{"formula": "Mn2NF", "sg": "R-3m", "xc": "DFT (PBE)", "remark": "not the ground state", "electronic DOS in a window of about ±0.4 eV centered on the Fermi energy [states/eV per atom]": 0.594, "spin polarization near the Fermi level [%]": 8.03, "max. atomic spin moment ms [μB]": 2.581}
{"formula": "HfSi8Ti2Zr", "sg": "#8", "case": "arsenic substitutional on silicon (site 5 of 6), 1 in 16", "xc": "DFT (LDA)", "electronic DOS in a window of about ±0.4 eV centered on the Fermi energy [states/eV per atom]": 0.346}
{"formula": "N3TiZr2", "sg": "#164", "case": "tungsten substitutional on titanium, 1 in 4", "xc": "WC", "electronic DOS in a window of about ±0.4 eV centered on the Fermi energy [states/eV per atom]": 0.371}
{"formula": "CdIrO6Sr3", "sg": "#167", "case": "iron substitutional on iridium, 1 in 4", "xc": "DFT (LDA)", "remark": "doubtful", "electronic DOS in a window of about ±0.4 eV centered on the Fermi energy [states/eV per atom]": 0.377, "spin polarization near the Fermi level [%]": -42.54, "cell spin magnetic moment [μB]": 4.692}
{"formula": "ZrTaN2", "sg": "P-6m2", "case": "Hf substituting for Zr, 1 in 9", "xc": "DFT (PBEsol)", "electronic DOS in a window of about ±0.4 eV centered on the Fermi energy [states/eV per atom]": 0.357}
{"formula": "CHf2N", "sg": "#12", "xc": "DFT (PBE)", "electronic DOS in a window of about ±0.4 eV centered on the Fermi energy [states/eV per atom]": 0.308}
{"formula": "Al4C5Zr2", "sg": "#166", "case": "neutral zirconium vacancy, 33-atom cell", "xc": "BLYP", "electronic DOS in a window of about ±0.4 eV centered on the Fermi energy [states/eV per atom]": 0.353}
{"formula": "IrPd2PtSi4", "sg": "#6", "case": "cadmium substitutional on palladium (next to 2 Pd, 2 Pt and 6 Si), 25% Cd", "xc": "DFT (PBEsol)", "electronic DOS in a window of about ±0.4 eV centered on the Fermi energy [states/eV per atom]": 0.260}
{"formula": "Hf2N5Ti2Zr", "sg": "#44", "case": "carbon substitutional on nitrogen (site 4 of 5), 10% C", "xc": "DFT (r2SCAN)", "electronic DOS in a window of about ±0.4 eV centered on the Fermi energy [states/eV per atom]": 0.347}
{"formula": "GeSi7W4", "sg": "#38", "case": "neutral tungsten vacancy (next to 3 Ge and 7 Si), 36-atom cell", "xc": "DFT (r2SCAN)", "electronic DOS in a window of about ±0.4 eV centered on the Fermi energy [states/eV per atom]": 0.126}
{"formula": "HfN2Zr", "sg": "#123", "case": "neutral nitrogen vacancy (next to 4 Hf and 2 Zr), 32-atom cell", "xc": "DFT (LDA)", "electronic DOS in a window of about ±0.4 eV centered on the Fermi energy [states/eV per atom]": 0.330}
{"formula": "Ag3Cd3Sn2", "sg": "#25", "xc": "rSCAN", "electronic DOS in a window of about ±0.4 eV centered on the Fermi energy [states/eV per atom]": 0.318}
{"formula": "HfMoN3Zr", "sg": "#156", "xc": "optB88-vdW", "electronic DOS in a window of about ±0.4 eV centered on the Fermi energy [states/eV per atom]": 0.415}
{"formula": "NbW2ZrSi4", "sg": "Pm", "xc": "DFT (PBEsol)", "electronic DOS in a window of about ±0.4 eV centered on the Fermi energy [states/eV per atom]": 0.534}
{"formula": "Nb2W2S5Se3", "sg": "P3m1", "xc": "r²SCAN+rVV10", "remark": "doubtful", "electronic DOS in a window of about ±0.4 eV centered on the Fermi energy [states/eV per atom]": 0.357}
{"formula": "CGeSi4", "sg": "#156", "xc": "GFN1-xTB (tight binding)", "electronic DOS in a window of about ±0.4 eV centered on the Fermi energy [states/eV per atom]": 0.096}
{"formula": "ScTaMo4", "sg": "F-43m", "case": "Zr substituting for Sc, 1 in 4", "xc": "rVV10", "electronic DOS in a window of about ±0.4 eV centered on the Fermi energy [states/eV per atom]": 0.591}
{"formula": "HfZr3N4", "sg": "Cmmm", "xc": "vdW-DF-cx", "electronic DOS in a window of about ±0.4 eV centered on the Fermi energy [states/eV per atom]": 0.319}
{"formula": "HfZrC2", "sg": "R-3m", "xc": "WC", "electronic DOS in a window of about ±0.4 eV centered on the Fermi energy [states/eV per atom]": 0.157}
{"formula": "CoNi3PdPt3", "sg": "#115", "xc": "DFT (LDA)", "electronic DOS in a window of about ±0.4 eV centered on the Fermi energy [states/eV per atom]": 1.307, "spin polarization near the Fermi level [%]": -42.20, "max. atomic spin moment ms [μB]": 1.955}
{"formula": "WSiC2", "sg": "P3m1", "case": "P substituting for C (next to 4 Si), 1 in 16", "xc": "DFT (LDA)", "electronic DOS in a window of about ±0.4 eV centered on the Fermi energy [states/eV per atom]": 0.322}
{"formula": "N3Sc2Y", "sg": "#164", "case": "neutral scandium antisite on the yttrium site, 24-atom cell", "xc": "DFT (PBEsol)", "electronic DOS in a window of about ±0.4 eV centered on the Fermi energy [states/eV per atom]": 0.040}
{"formula": "C3Ti2Zr", "sg": "#164", "case": "neutral zirconium vacancy, 24-atom cell", "xc": "optB86b-vdW", "electronic DOS in a window of about ±0.4 eV centered on the Fermi energy [states/eV per atom]": 0.301}
{"formula": "CNZr3", "sg": "#148", "case": "neutral interstitial oxygen atom, 30-atom cell", "xc": "RPBE", "electronic DOS in a window of about ±0.4 eV centered on the Fermi energy [states/eV per atom]": 0.482}